Calculated properties

## wurtzite GaN (P63mc), In on Ga's site next to a vacancy of Ga, charge -1, spin 1, about Cs symmetry, nucleus: Ga with 4 N at 1.85 to 1.98 Å, 3.3 Å from the atom with the most spin, mean of 2 alike
r2SCAN on HSE06 geometries results
quadrupole coupling eQVzz/h of ⁶⁹Ga: -24.5 MHz
net spin on the atom (in its Voronoi cell): -0.001 electrons

## β-gallium oxide (C2/m, monoclinic), C_O–S_O center, charge +1, spin 1/2, on the O site with 3 Ga at a mean 1.91 Å and the O site with 3 Ga at a mean 1.91 Å, about C1 symmetry, nucleus: Ga with 5 O at 1.92 to 2.02 Å, 2.64 Å from the atom with the most spin
PBEsol on HSE06 geometries results
remark: this charge is never the stable one
quadrupole coupling eQVzz/h of ⁶⁹Ga: 30.8 MHz
net spin on the atom (in its Voronoi cell): 0.030 electrons